Calculated properties

revPBE gives LuTaO4 (P-4m2) (at 5 GPa) a theoretical electronic band gap of 2.11 eV.
Experimentally, unstrained AlSb (F-43m) has a band gap of 1.63 eV (300 K). HSE06@PBE predicts that wurtzite aluminum antimonide (+1% biaxial strain in the (11-20) plane, other dimensions held) has a theoretical electronic band gap of 1.53 eV.